DFT results

r2SCAN+SOC run on Al1 Ga1 Nb2 Zr2 (Cmcm) (remark: doubtful: the cell and its end members may not have kept one structure) finished: mixing energy relative to ZrNbGa and ZrNbAl in the I4/mmm structure = 1.857 meV per atom
DFT (PBEsol) run on Al1 Ga3 Nb4 Zr4 (Amm2) (remark: doubtful: the cell and its end members may not have kept one structure) finished: mixing energy relative to ZrNbGa and ZrNbAl in the I4/mmm structure = 0.935 meV per atom